{"formula": "monoclinic ZnHg2BiI3", "sg": "Pm, No. 6", "xc": "PBEsol", "enthalpy of formation [eV/atom]": -0.30}
{"formula": "ScAuGa", "sg": "P63/mmc", "xc": "HSE06", "remark": "doubtful: it includes the strain energy of another functional's geometry", "enthalpy of formation [eV/atom]": -0.80}
{"formula": "monoclinic Sn2Si5C", "sg": "Cm, No. 8", "xc": "r²SCAN+SOC", "remark": "doubtful: it includes the strain energy of another functional's geometry", "enthalpy of formation [eV/atom]": 0.22}
{"formula": "Sr3ScCrO6", "sg": "R-3c", "xc": "rSCAN", "remark": "not the ground state; doubtful: it includes the strain energy of another functional's geometry", "enthalpy of formation [eV/atom]": -3.18}
{"formula": "orthorhombic Rb2Na2MgCd3Bi4", "sg": "Fmm2, No. 42", "xc": "LDA", "remark": "doubtful: it includes the strain energy of another functional's geometry", "enthalpy of formation [eV/atom]": -0.32}
{"formula": "orthorhombic Co6HfZrTiSi6", "sg": "Fmm2, No. 42", "xc": "LDA", "remark": "doubtful: it includes the strain energy of another functional's geometry", "enthalpy of formation [eV/atom]": -0.83}
{"formula": "rhombohedral LaYP2", "sg": "R-3m, No. 166", "xc": "vdW-DF-C09", "remark": "doubtful: it includes the strain energy of another functional's geometry", "enthalpy of formation [eV/atom]": -1.65}
{"formula": "rhombohedral La2AsTe", "sg": "R-3m, No. 166", "xc": "r2SCAN", "enthalpy of formation [eV/atom]": -1.91}
{"formula": "orthorhombic TiRu3P2", "sg": "Pmc2_1, No. 26", "xc": "PET-MAD-S 1.6 (machine-learned potential)", "enthalpy of formation [eV/atom]": -0.83}
{"formula": "Ti6C2N", "sg": "P42/mnm", "xc": "MACE-MPA-0 (machine-learned potential)", "enthalpy of formation [eV/atom]": -0.91}
{"formula": "tetragonal CdHg4Se4Te", "sg": "I-4m2, No. 119", "xc": "SCAN+rVV10", "remark": "doubtful: it includes the strain energy of another functional's geometry", "enthalpy of formation [eV/atom]": -0.25}
{"formula": "hexagonal Ti2CAs", "sg": "P6_3/mmc, No. 194", "xc": "LAK", "enthalpy of formation [eV/atom]": -0.90}
{"formula": "SrRhGa", "sg": "P4/nmm", "xc": "PET-OMAD-S (machine-learned potential)", "enthalpy of formation [eV/atom]": -0.61}
{"formula": "Ba8SbAs3H4", "sg": "I4mm", "xc": "HSE06", "enthalpy of formation [eV/atom]": -1.01}
{"formula": "monoclinic H2V2O5", "sg": "C2/m, No. 12", "xc": "MS0", "remark": "doubtful: it includes the strain energy of another functional's geometry", "enthalpy of formation [eV/atom]": -2.07}
{"formula": "CuGaOS", "sg": "P21/c", "xc": "SevenNet-0 (machine-learned potential)", "remark": "doubtful: it relaxed to a cell whose proportions differ from the given one's by over 8%", "enthalpy of formation [eV/atom]": -0.93}
{"formula": "rhombohedral GeSi8C", "sg": "R3m, No. 160", "xc": "PET-MAD-S 1.6 (machine-learned potential)", "enthalpy of formation [eV/atom]": 0.20}
{"formula": "tetragonal YAuO", "sg": "P4/nmm, No. 129", "xc": "MACE-MPA-0 (machine-learned potential)", "enthalpy of formation [eV/atom]": -2.33}
{"formula": "SnGe6Si", "sg": "I-4", "xc": "HSE06", "enthalpy of formation [eV/atom]": 0.03}
{"formula": "tetragonal Ti4NbN4", "sg": "I4/m, No. 87", "xc": "r²SCAN+rVV10", "enthalpy of formation [eV/atom]": -1.79}
{"formula": "HfPtSe3Te", "sg": "C2/m", "case": "sheet, 1 layer", "xc": "r²SCAN+D3(BJ)", "enthalpy of formation [eV/atom]": -0.75}
{"formula": "tetragonal CoIrPd6Zn8", "sg": "I4/mmm, No. 139", "xc": "SOGGA", "enthalpy of formation [eV/atom]": -0.44}
{"formula": "tetragonal Zr2N2O", "sg": "I4/mmm, No. 139", "xc": "SevenNet-l3i5 (machine-learned potential)", "enthalpy of formation [eV/atom]": -2.06}
{"formula": "triclinic Cu4Zn2Si2Te7Se", "sg": "P1, No. 1", "xc": "r2SCAN", "enthalpy of formation [eV/atom]": -0.25}
{"formula": "monoclinic Y3Ru2Ge4", "sg": "C2/m, No. 12", "xc": "r2SCAN", "enthalpy of formation [eV/atom]": -0.84}
{"formula": "orthorhombic ZnTeMoO6", "sg": "P2_12_12, No. 18", "xc": "r²SCAN+D3(BJ)", "enthalpy of formation [eV/atom]": -1.69}
{"formula": "Y2CoAl4Ge2", "sg": "I4/mmm", "xc": "vdW-DF-C09", "remark": "doubtful: it includes the strain energy of another functional's geometry", "enthalpy of formation [eV/atom]": -0.71}
{"formula": "tetragonal NaMg2InSe4", "sg": "I-42m, No. 121", "xc": "PBEsol", "enthalpy of formation [eV/atom]": -0.98}
{"formula": "orthorhombic Mg2ZnNiO4", "sg": "Cmmm, No. 65", "xc": "r2SCAN", "remark": "not the ground state", "enthalpy of formation [eV/atom]": -2.16}
{"formula": "MgAgCl3", "sg": "R-3", "xc": "PET-MAD-S 1.6 (machine-learned potential)", "enthalpy of formation [eV/atom]": -1.54}
{"formula": "monoclinic Au3Zn8", "sg": "C2/m, No. 12", "xc": "optPBE-vdW", "remark": "doubtful: it includes the strain energy of another functional's geometry", "enthalpy of formation [eV/atom]": -0.10}
{"formula": "tetragonal Ba2SrIn", "sg": "I-4, No. 82", "xc": "r2SCAN", "remark": "doubtful: it includes the strain energy of another functional's geometry", "enthalpy of formation [eV/atom]": -0.27}